Simulation summary

A two-dimensional crystal of monoclinic FeCoTe₄ in P2/m (number of layers: 1) was studied in r²SCAN+rVV10, where its average nearest-neighbor distance equals 2.553 Å, its out-of-plane distance between the outermost atoms equals 3.021 Å, its lattice parameter along the a axis equals 3.624 Å and its unit-cell parameter b equals 6.317 Å.
Within MACE-MPA-0 (machine-learned potential), Ti-site Hf (3-fold site) in Ti$_{3}$C$_{2}$Si MAX phase (1 in 24) is found to have a substitution energy E$_{sub}$ of 0.17 eV.
InGaAlSb$_{3}$ (indium gallium aluminum antimonide) in Pm, monoclinic was studied in optB88-vdW, where its theoretical highest occupied to lowest unoccupied eigenvalue gap equals 0.000 eV.
Ga$_{9}$Al$_{6}$P$_{3}$As$_{11}$Te in P1, triclinic was studied in r2SCAN, where its lattice parameter along the a axis equals 6.938 Å, its unit-cell parameter b equals 9.832 Å and its unit-cell parameter c equals 10.65 Å.
A (101)-oriented surface of La$_{2}$Zr$_{2}$O$_{5}$Te$_{2}$ in I4/mmm, tetragonal (4.1 Å film) was studied in HSE06, where its average nearest-neighbor distance equals 2.293 Å, its slab thickness d between the centres of the outermost atoms equals 3.587 Å and its min. internuclear distance equals 1.912 Å.
A neutral Y vacancy in Mg3Y3CuZnAl in P-6 (27-atom cell) was studied in r2SCAN, where its mean radial displacement of the defect's first coordination shell (positive outward) equals -0.104 Å and its largest displacement magnitude among host-lattice atoms equals 0.435 Å.
Within DD-RSH-CAM, ordered Cd$_{0.5}$Zn$_{0.5}$Te in P$\bar{4}$m2, tetragonal is found to have a theoretical largest energy gap near the Fermi level of 2.021 eV and a theoretical highest occupied to lowest unoccupied eigenvalue gap of 2.021 eV.
Sr-site Sc in SrMgSi (strontium magnesium silicide) in Pnma, orthorhombic (1 in 16) was studied in HISS, where its maximum local spin moment equals 0.212 μB.
Within r²SCAN+SOC, a (110)-oriented surface of ordered Hf$_{1.5}$Ti$_{0.5}$Pd in P4mm, tetragonal (6.8 Å film) is found to have a theoretical VBM–CBM gap of 0.00 eV.
Within r²SCAN+SOC, a (100)-oriented surface of Ti$_{3}$SnC (titanium tin carbide) in P4/mbm, tetragonal (11.8 Å film) is found to have an average DOS within approximately ±0.2 eV of the Fermi level of 0.965 states/eV per atom.
Within r²SCAN+rVV10, Ti$_{2}$RuCoSi$_{2}$ (titanium ruthenium cobalt silicide) in Pmn2$_{1}$, orthorhombic is found to have an average DOS within approximately ±0.4 eV of the Fermi level of 0.624 states/eV per atom.
In experiments on SnO2 (P42/mnm), the band gap is 3.7 eV (n-type). Na substituting for Sn in rutile SnO2 in P42/mnm (6.25% Na) was studied in HSE06, where its theoretical largest energy gap near the Fermi level equals 1.357 eV, its theoretical highest occupied to lowest unoccupied eigenvalue gap equals 0.044 eV, its cell spin magnetic moment equals 3 μB and its maximum local spin moment equals 0.620 μB.
ordered PdBiTe$_{0.75}$Se$_{0.25}$ in R3, rhombohedral was studied in r2SCAN, where its average DOS within approximately ±0.4 eV of the Fermi level equals 0.408 states/eV per atom and its enthalpy of mixing ΔH$_{mix}$ from the P213 end members PdBiSe and PdBiTe equals 7.740 meV per atom.
Mo-site Mn in Ta-Mo compound Ta$_{3}$Mo$_{2}$ in I4/mmm, tetragonal (1 in 10) was studied in LDA (remark: doubtful: it includes the strain energy of another functional's geometry), where its substitution energy E$_{sub}$ equals 0.08 eV.
Within PBEsol, Nb-site Ge in KNbO$_{3}$ (potassium niobium oxide) in P4mm, tetragonal (1 in 8) (remark: doubtful) is found to have a substitution energy E$_{sub}$ of 6.09 eV.
Within r²SCAN+D3(BJ), AuBi$_{2}$F$_{12}$ (gold bismuth fluoride) in P$\bar{1}$, triclinic is found to have a volume of 13.9 A^3/atom.
A (001)-oriented surface of EuHfS$_{3}$ (europium hafnium sulfide) in Pnma, orthorhombic (12.9 Å film) was studied in HSE06, where its CBM depth below vacuum equals 3.99 eV.
A neutral Ga-on-In antisite (site 1 of 2) in ordered Sc$_{0.375}$In$_{0.375}$Ga$_{0.25}$N in C2/m, monoclinic (48-atom cell, from the pure elements) was studied in PBEsol, where its defect formation energy equals -0.69 eV.
A sheet of PuOI in P4/nmm (1 layer) was studied in rev-vdW-DF2+SOC (remark: doubtful), where its vacuum work function equals 4.55 eV.
S-site Sb (site 5 of 7) in HfSn$_{3}$S$_{7}$Se in Cm, monoclinic (1 in 14) was studied in HSE06+D3(BJ) (remark: doubtful: it includes the strain energy of another functional's geometry), where its substitution energy E$_{sub}$ equals 2.52 eV.
A neutral vacant S site (site 2 of 2) in Y$_{4}$SiSeS$_{2}$ in P2/m, monoclinic (32-atom cell, from the pure elements) was studied in r2SCAN, where its defect formation energy equals 4.76 eV.
Within PBEsol, Ge-site In (8-fold site) in Sr$_{5}$Ge$_{3}$ (strontium germanide) in I4/mcm, tetragonal (1 in 12) (remark: doubtful: it relaxed to a cell whose proportions differ from the given one's by over 8%) is found to have a substitution energy E$_{sub}$ of 0.56 eV.
Within MACE-MPA-0 (machine-learned potential), the Ti-Co-Sn compound TiCoSn in P6$_{3}$/mmc, hexagonal is found to have an incompressibility of 150 GPa.
Within rev-vdW-DF2, Ti2Rh3 in I4/mmm is found to have an average DOS within approximately ±0.2 eV of the Fermi level of 0.708 states/eV per atom.
A (100)-oriented surface of V-Ga compound VGa$_{3}$ in I4/mmm, tetragonal (7.4 Å film) was studied in WC (remark: doubtful: it includes the strain energy of another functional's geometry), where its surface energy γ equals 1.61 J/m^2.
Within HSE06, ordered GaTa$_{0.75}$Nb$_{0.25}$O$_{4}$ in C2, monoclinic is found to have a theoretical VBM–CBM gap of 4.99 eV.
A (110)-oriented surface of Ta-Mn-Fe compound Ta$_{2}$MnFe in P4/mmm, tetragonal (8.6 Å film) was studied in rVV10 (remark: doubtful), where its vacuum work function equals 4.97 eV.
Within r2SCAN, a (100)-oriented surface of ordered La$_{2}$S$_{0.5}$Se$_{2.5}$ in Immm, orthorhombic (8.6 Å film) is found to have an average nearest-neighbor distance of 2.846 Å, a slab thickness d between the centres of the outermost atoms of 7.416 Å and a min. internuclear distance of 2.689 Å.
Within GLLB-SC, a sheet of ordered GaTe$_{0.5}$S$_{0.5}$ is found to have a conduction-band effective mass of 0.24 m_e.
The (110) surface of VMnAl2 in F-43m (8.3 Å film) was studied in LDA (remark: doubtful: it includes the strain energy of another functional's geometry), where its surface energy γ equals 2.70 J/m^2.
Within PBEsol, a neutral vacant Pd site (site 5 of 5) in Mo-Pd-Au compound MoPd$_{12}$Au$_{3}$ in P4/mmm, tetragonal (32-atom cell) is found to have an average DOS within approximately ±0.4 eV of the Fermi level of 1.091 states/eV per atom.
Bi-site Ge (site 1 of 2) in ordered K$_{0.5}$Na$_{0.5}$MgBi in P4mm, tetragonal (1 in 8) was studied in BLYP (remark: doubtful: it includes the strain energy of another functional's geometry), where its substitution energy E$_{sub}$ equals 1.06 eV.